DFT results

MP2 (Psi4) run on GeH(NH2) + H3C–SiH3 insertion reaction finished: insertion barrier = 136.81 kJ/mol, reaction energy = -72.32 kJ/mol
CCSD(T) at the basis limit run on the insertion of SiH2 into H3C-SiH3 finished: insertion barrier = 48.15 kJ/mol, reaction energy = -220.13 kJ/mol, singlet-triplet gap of the attacker = 92.14 kJ/mol
CCSD(T) at the basis limit run on AlF + H3Si–SiH2OH insertion reaction finished: insertion barrier = 124.90 kJ/mol, reaction energy = -48.55 kJ/mol, singlet-triplet gap of the attacker = 321.59 kJ/mol
MP2 (Psi4) run on insertion channel of the SiHCl + H3Si-Cl reaction finished: insertion barrier = 8.63 kJ/mol, reaction energy = -198.04 kJ/mol
OrbMol (a learned potential, on PBE0 structures) run on SiH(SH) + H3C–SnH3 insertion reaction finished: insertion barrier = 46.82 kJ/mol, reaction energy = -193.54 kJ/mol, singlet-triplet gap of the attacker = 160.05 kJ/mol
CCSD(T) (PySCF, jul-cc-pV(D+d)Z) run on BCl + H3Si–SiH3 insertion reaction finished: insertion barrier = 84.96 kJ/mol, reaction energy = -196.60 kJ/mol, singlet-triplet gap of the attacker = 244.62 kJ/mol
OrbMol (a learned potential, on PBE0 structures) run on SiH(OH) + H3Si–SiH3 insertion reaction finished: insertion barrier = 32.24 kJ/mol, reaction energy = -153.27 kJ/mol, singlet-triplet gap of the attacker = 178.46 kJ/mol
CCSD(T) (PySCF, jul-cc-pV(D+d)Z) run on the insertion of Ga(OH) into H3C-SiH3 finished: insertion barrier = 223.72 kJ/mol, reaction energy = 5.56 kJ/mol, singlet-triplet gap of the attacker = 343.63 kJ/mol